crystal; space group; system; method; distance from palladium to the furthest atom in its first coordination sphere [angstrom]; out-of-plane strain ε⊥ for the (001) orientation [%]
PtPdSe4; P21/c; (001)-plane biaxial strain: +4.5%; r2SCAN+rVV10; 2.527; -9.165
ZrPd3Au2; Cmmm; (001)-plane biaxial strain: +2%; r2SCAN meta-GGA; 3.040; -2.351